Simulation summary

the Mo-Mo contact between bcc (110) faces with interfacial N at 12.5 at/nm² (sequence from the lowest layer up, close-packed atomic rows parallel to each other) was studied in r2SCAN (remark: an idealized interface), where its net charge per unit area of the N from Bader analysis equals -17.8 e/nm².
the Rh/Rh via interface, fcc (001) on both sides, with 6.9 N atoms/nm² at the interface (sequence from the lowest layer up, close-packed atomic rows parallel to each other) was studied in r2SCAN (remark: an idealized interface), where its net charge per unit area of the N from Bader analysis equals -5.5 e/nm².
MnP-type NiSi(010) / 7 N atoms nm⁻² / MnP-type NiSi(010) (sequence from the lowest layer up, close-packed atomic rows parallel to each other) was studied in r2SCAN (remark: an idealized interface), where its net charge per unit area of the N from Bader analysis equals -16.2 e/nm².